DFT results

When tetragonal Ga$_{4}$GeAs$_{2}$Se [No. 121] is calculated with r2SCAN+rVV10, the mass per unit volume is 5.24 g cm⁻³, the energy relative to the most stable decomposition products is 0 meV per atom and the E$_{coh}$ is 3.51 eV atom⁻¹.
When trigonal barium metatantalate (BaTa$_{2}$O$_{6}$) [No. 162] is calculated with DFT (r2SCAN), the mass per unit volume is 7.02 g cm⁻³, the energy relative to the most stable decomposition products is 17 meV per atom and the E$_{coh}$ is 7.15 eV atom⁻¹. Experimentally, BaTa2O6 (hexagonal, P6/mmm) has a density of 7.65 g/cm³ (experimental density).
We ran r2SCAN+rVV10 on tetragonal Cu$_{2}$HgSiS$_{4}$ [No. 121] and found that its mass per unit volume is 5.30 g cm⁻³, its energy relative to the most stable decomposition products is -5 meV per atom and its E$_{coh}$ is 3.76 eV atom⁻¹. Experimentally, Cu2HgSiS4 (wurtz-stannite, Pmn21) has a density of 5.218 g/cm³ (300 K, X-ray).
We ran DFT (r2SCAN) on tetragonal KNaLaNbO$_{5}$ [No. 129] and found that its mass per unit volume is 4.47 g cm⁻³, its energy relative to the most stable decomposition products is -23 meV per atom and its E$_{coh}$ is 5.87 eV atom⁻¹.
We ran DFT (r2SCAN) on tetragonal Al$_{2}$AsP [No. 115] and found that its mass per unit volume is 3.06 g cm⁻³, its energy relative to the most stable decomposition products is 7 meV per atom and its E$_{coh}$ is 4.04 eV atom⁻¹.
When monoclinic Ag$_{3}$Se$_{4}$Cl [No. 5] is calculated with HSEsol, the mass per unit volume is 5.64 g cm⁻³ and the energy relative to the most stable decomposition products is 63 meV per atom.
When V6O13 [C2/m] is calculated with r2SCAN+U, the mass per unit volume is 3.92 g cm⁻³, the energy relative to the most stable decomposition products is -2 meV per atom and the total DOS at the Fermi energy is 0.10 per eV per atom. As measured, it has a density of 3.92 g/cm³.
When tetragonal YCo$_{2}$B$_{2}$ [No. 139] is calculated with DFT (r2SCAN), the mass per unit volume is 6.46 g cm⁻³, the energy relative to the most stable decomposition products is -48 meV per atom, the E$_{coh}$ is 5.72 eV atom⁻¹ and the total DOS at the Fermi energy is 0.30 per eV per atom.
We ran DFT (r2SCAN) on hexagonal Zr$_{3}$Nb$_{2}$Ge$_{3}$ [No. 193] and found that its mass per unit volume is 7.56 g cm⁻³, its energy relative to the most stable decomposition products is 19 meV per atom, its E$_{coh}$ is 6.00 eV atom⁻¹ and its total DOS at the Fermi energy is 0.56 per eV per atom.
When β-ZnP2 [P21/c] is calculated with DFT (r2SCAN), the mass per unit volume is 3.59 g cm⁻³, the energy relative to the most stable decomposition products is -121 meV per atom and the E$_{coh}$ is 3.08 eV atom⁻¹. Experiment gives it a density of 3.55 g/cm³ (β, monoclinic).
When monoclinic Sc$_{2}$Sn$_{2}$O$_{7}$ [No. 14] is calculated with DFT (r2SCAN), the mass per unit volume is 4.82 g cm⁻³, the energy relative to the most stable decomposition products is 172 meV per atom and the E$_{coh}$ is 5.73 eV atom⁻¹.
We ran DFT (r2SCAN) on rhombohedral Mg$_{3}$MoO$_{6}$ [No. 146] and found that its mass per unit volume is 4.22 g cm⁻³, its energy relative to the most stable decomposition products is 43 meV per atom and its E$_{coh}$ is 5.42 eV atom⁻¹.
We ran r2SCAN+D4 on triclinic Ge$_{2}$Te$_{3}$ [No. 1] and found that its mass per unit volume is 4.87 g cm⁻³ and its energy relative to the most stable decomposition products is 5 meV per atom.
We ran DFT (r2SCAN) on tetragonal Ca$_{2}$Sc$_{2}$Sn$_{2}$O [No. 139] and found that its mass per unit volume is 4.35 g cm⁻³, its energy relative to the most stable decomposition products is -46 meV per atom, its E$_{coh}$ is 4.64 eV atom⁻¹ and its total DOS at the Fermi energy is 0.10 per eV per atom.
We ran r2SCAN+rVV10 on CsSmSe4 [P4/nbm] and found that its mass per unit volume is 5.54 g cm⁻³ and its energy relative to the most stable decomposition products is -13 meV per atom.
When orthorhombic Zr$_{4}$BN$_{2}$ [No. 63] is calculated with DFT (r2SCAN), the mass per unit volume is 6.72 g cm⁻³, the energy relative to the most stable decomposition products is 56 meV per atom, the E$_{coh}$ is 6.85 eV atom⁻¹ and the total DOS at the Fermi energy is 0.31 per eV per atom.